First-principles data

- CsSe3TbZn in Cmcm: r2SCAN+rVV10 maximum phonon wavenumber 245 cm-1, highest longitudinal-optic mode frequency at the Brillouin zone centre 245 cm-1, average phonon frequency ⟨ω⟩ 120 cm-1, Debye characteristic temperature from the first moment of the phonon spectrum 230 K, width of the widest forbidden frequency range between phonon bands 12 cm-1, zero-point energy 22.3 meV per atom
- LiRbSe in P4/nmm: r2SCAN and r2SCAN+rVV10 optical permittivity ε_opt 3.78, ε0 − ε∞ 3.86, refractive index 1.94, optical birefringence 0.046, below-gap reflectance 0.103, optical polarizability 8.95 Å³ per formula unit